Simulation summary

| Compound | Symmetry | System | Theory | γ_surf [J m⁻²] |
|---|---|---|---|---|
| CaZnFeAs2O10(001) slab | P-1, #2 | half a plane of CaO2 termination above As | r²SCAN+U | 0.62 |
| ScY3O6(111) slab | Ia-3, #206 | 3 O termination above 3 O and 3 O | r2SCAN | 1.05 |